## isolated system of one neutral yttrium atom and one neutral lutetium atom, energetically most favorable electronic state identified
scalar-relativistic r2SCAN results
E_HOMO at R = 1.4 Å: -3.34 eV
E_HOMO at R = 1.5 Å: -2.92 eV
E_HOMO at R = 1.6 Å: -2.64 eV
E_HOMO at R = 1.8 Å: -2.87 eV
E_HOMO at R = 2 Å: -2.44 eV
E_HOMO at R = 2.2 Å: -2.99 eV

## isolated system of one neutral vanadium atom and one neutral iridium atom, energetically most favorable electronic state identified
scalar-relativistic r2SCAN results
E_HOMO at R = 0.7 Å: -4.22 eV
E_HOMO at R = 0.8 Å: -4.02 eV
E_HOMO at R = 0.9 Å: -4.06 eV
E_HOMO at R = 1 Å: -4.11 eV
E_HOMO at R = 1.1 Å: -4.08 eV
E_HOMO at R = 1.2 Å: -3.19 eV

## isolated system of one neutral rhodium atom and one neutral iridium atom, energetically most favorable electronic state identified
scalar-relativistic r2SCAN results
E_HOMO at R = 0.4 Å: -4.66 eV
E_HOMO at R = 0.45 Å: -4.17 eV
E_HOMO at R = 0.5 Å: -3.84 eV
E_HOMO at R = 0.6 Å: -4.29 eV
E_HOMO at R = 0.7 Å: -4.49 eV
E_HOMO at R = 0.8 Å: -4.22 eV

## isolated system of one neutral nitrogen atom and one neutral oxygen atom, energetically most favorable electronic state identified
scalar-relativistic r2SCAN results
E_HOMO at R = 0.05 Å: -6.38 eV
E_HOMO at R = 0.07 Å: -6.01 eV
E_HOMO at R = 0.1 Å: -5.57 eV
E_HOMO at R = 0.125 Å: -5.40 eV
E_HOMO at R = 0.15 Å: -5.43 eV
E_HOMO at R = 0.2 Å: -5.23 eV